Calculated properties

An O atom (bonded to 4 Ga; 2.42 Å from the defect) at interstitial H (charge -1; as H on metal; nearest metals Ga at 1.5 Å, Ga at 2.1 Å, In at 2.8 Å, Ga at 2.8 Å and In at 2.9 Å) in amorphous ternary oxide containing indium and gallium in a mole ratio of 1 to 2 was studied in LAK on r2SCAN geometries (remark: such values missed their lab check; a learned potential made the glass; usually not the lowest form at this charge), where its quadrupole coupling C_Q of ¹⁷O equals 1.88 MHz.

An O atom (bonded to 1 Ga and 2 Zn at 1.80 to 1.93 Å) in amorphous ternary oxide containing gallium and zinc in a mole ratio of 1 to 2 (melt-quench model no. 2, without defects) was studied in r²SCAN (remark: such values missed their lab check; a learned potential made the glass), where its quadrupole coupling C_Q of ¹⁷O equals 4.10 MHz and its field-gradient asymmetry η equals 0.56.

An O atom (bonded to 2 In and 2 Zn at 1.97 to 2.17 Å) in amorphous 4:2:3 indium-gallium-zinc oxide (melt-quench model no. 2, without defects) was studied in HSE06 on r2SCAN geometries (remark: such values missed their lab check; a learned potential made the glass; the sign means little, as η is near 1), where its quadrupole coupling C_Q of ¹⁷O equals 2.22 MHz.

An O atom (bonded to 1 In and 2 Zn; 2.54 Å from the defect) at interstitial H (charge -1; as H on metal; nearest metals Zn at 1.8 Å, Zn at 1.9 Å, In at 2.1 Å, Zn at 2.9 Å and Zn at 3.0 Å) in amorphous ternary oxide containing indium and zinc in a mole ratio of 1 to 3 was studied in r²SCAN (remark: such values missed their lab check; a learned potential made the glass; usually not the lowest form at this charge), where its quadrupole coupling C_Q of ¹⁷O equals 5.21 MHz and its field-gradient asymmetry η equals 0.23.

Within r²SCAN, an O atom (bonded to 4 In; 2.93 Å from the defect) at interstitial H (charge -1; as a hydroxyl; nearest metals Zn at 2.3 Å, In at 2.6 Å, In at 2.7 Å, In at 3.0 Å and In at 3.0 Å) in amorphous 2:1:1 indium-gallium-zinc oxide (remark: such values missed their lab check; a learned potential made the glass; it may ionize in a larger cell; metals trap two of the electrons, and in HSE06 such forms are almost never as stable as charge +1) is found to have a quadrupole coupling C_Q of ¹⁷O of -3.04 MHz and a field-gradient asymmetry η of 0.34.

Within LAK on r2SCAN geometries, an O atom (bonded to 1 In and 2 Ga; to 3 Ga without the defect; 2.11 Å from the defect) at an O vacancy holding one H (charge +1; as H on metal; the missing O was bonded to 2 In and 1 Ga; nearest metals In at 1.8 Å, In at 2.0 Å, Ga at 2.8 Å, In at 3.6 Å and Ga at 3.7 Å) in amorphous ternary oxide containing indium and gallium in a mole ratio of 1 to 1 (remark: such values missed their lab check; a learned potential made the glass; includes a lasting rearrangement of the glass) is found to have a quadrupole coupling C_Q of ¹⁷O of 5.16 MHz.

An O atom (neighbours In at 2.12 Å (which has 4 O), In at 2.13 Å (5 O), In at 2.16 Å (5 O), Zn at 2.29 Å (4 O); 2.56 Å from the defect) at interstitial H (charge -1; as H on metal; nearest metals Zn at 1.6 Å, In at 2.0 Å, Zn at 3.2 Å, Zn at 3.3 Å and In at 3.7 Å) in amorphous InGaZnO4 of low density (5.53 g/cm³) was studied in r²SCAN (remark: such values missed their lab check; a learned potential made the glass; usually not the lowest form at this charge), where its quadrupole coupling C_Q of ¹⁷O equals 4.02 MHz and its field-gradient asymmetry η equals 0.59.

Within LAK on r2SCAN geometries, an O atom (bonded to 1 In, 1 Ga and 2 Zn; 2.79 Å from the defect) at an O vacancy holding one H (charge +1; as H on metal; the missing O was bonded to 1 In, 1 Ga and 1 Zn; nearest metals Ga at 1.8 Å, Zn at 1.9 Å, In at 2.2 Å, In at 3.5 Å and Ga at 3.5 Å) in amorphous In-Ga-Zn oxide (In:Ga:Zn = 2:1:2) (remark: such values missed their lab check; a learned potential made the glass) is found to have a quadrupole coupling C_Q of ¹⁷O of 3.19 MHz.

Within r²SCAN, an O atom (bonded to 2 In and 2 Zn; 3.36 Å from the defect) at an O vacancy holding one H (charge +1; as H on metal; the missing O was bonded to 1 Ga and 2 Zn; nearest metals Ga at 1.8 Å, Zn at 2.0 Å, Zn at 2.5 Å, Zn at 3.5 Å and Zn at 3.7 Å) in amorphous 1:1:2 indium-gallium-zinc oxide (remark: such values missed their lab check; a learned potential made the glass) is found to have a quadrupole coupling C_Q of ¹⁷O of 2.29 MHz and a field-gradient asymmetry η of 0.25.

Within HSE06 on r2SCAN geometries, an O atom (bonded to 1 Ga and 3 Zn; to 1 Ga and 2 Zn without the defect; 3.20 Å from the defect) at interstitial H (charge +1; as a hydroxyl; nearest metals Zn at 2.4 Å, Zn at 2.4 Å, Zn at 2.5 Å, Zn at 2.7 Å and Zn at 2.8 Å) in amorphous In-Ga-Zn oxide (In:Ga:Zn = 1:1:4) (remark: such values missed their lab check; a learned potential made the glass) is found to have a quadrupole coupling C_Q of ¹⁷O of -3.57 MHz.

An O atom (bonded to 2 Ga and 1 Zn; 2.95 Å from the defect) at interstitial H (charge +1; as a hydroxyl; nearest metals Ga at 2.3 Å, Ga at 2.3 Å, Zn at 2.4 Å, Zn at 2.5 Å and In at 2.6 Å) in amorphous 2:2:1 indium-gallium-zinc oxide was studied in HSE06 on r2SCAN geometries (remark: such values missed their lab check; a learned potential made the glass; includes a lasting rearrangement of the glass), where its quadrupole coupling C_Q of ¹⁷O equals 6.78 MHz.

An O atom (bonded to 1 Ga and 3 Zn; 2.99 Å from the defect) at an O vacancy (charge 0; the missing O was bonded to 1 In, 1 Ga and 2 Zn; nearest metals Ga at 1.7 Å, In at 1.9 Å, Zn at 2.0 Å, Zn at 2.6 Å and Ga at 2.8 Å) in amorphous In-Ga-Zn oxide (In:Ga:Zn = 2:1:3) was studied in r²SCAN (remark: such values missed their lab check; a learned potential made the glass; it may ionize in a larger cell; the sign means little, as η is near 1), where its quadrupole coupling C_Q of ¹⁷O equals 1.78 MHz and its field-gradient asymmetry η equals 0.96.